DFT results

| Crystal | Symmetry | Method | Density of states at the Fermi level [per eV per atom] |
|---|---|---|---|
| Au2 Y1 Zn4 | Cmmm | r²SCAN | 0.36 |
| Fe14 Ga1 Ir1 | Cmmm | r²SCAN | 0.50 |
| Au4 Bi1 Sb1 | F-43m | r²SCAN | 0.23 |
| Hg6 K1 | Pnma | r²SCAN | 0.28 |
| As3 Sb4 Se1 | Pm | r2SCAN+rVV10 | 0.36 |
| B1 C1 Fe6 | Pmc2_1 | r²SCAN | 0.54 |
| Al4 Ge2 Ru1 Sc2 | I4/mmm | r²SCAN | 0.41 |
| Al2 Co1 Mn1 | P4/mmm | r²SCAN | 0.34 |